First-principles data

We ran PBE on zinc blende SnC (110) (3.6 Å layer with hydrogen surface passivation) and found that its electron affinity is 1.69 eV.

We ran PBEsol+D3 on a sheet of TlGaSSe in P3m1 (1 layer) and found that its calculated smallest direct gap is 0.364 eV.